Simulation summary

* hydroxyl-covered monoclinic HfO2(-111) with OH densities of 2.3 nm⁻² (terminal) and 2.3 nm⁻² (bridging), F atom (in C2F3O2; bonded to C; one of 3 alike) of the adsorbed product of the step OH* + CF3COOH → O2CCF3* + H2O, 0.76 nm⁻² coverage: r2SCAN ΔSCF on r2SCAN+rVV10 geometries (remark: not checked against measurements; the product may have lower forms) F 1s CLS vs. C-bonded F in gas-phase CF3COOH -1.12 eV, initial-state contribution to the fluorine 1s chemical shift from fluorine bonded to carbon in CF3COOH vapour -0.25 eV, screening contribution to the F 1s binding energy shift with respect to F bound to C in gaseous CF3COOH -0.87 eV